Compound  Space group  Functional  V/N [A^3/atom]
Cs2RbNbSe4  Pnma, orthorhombic  HSEsol  37.7